formula & symmetry & functional & volume per atom [A^3/atom] \\
\hline
Si3GeC4 & Cm & PET-MAD-S 1.6+D3(BJ) (machine-learned potential) & 10.6 \\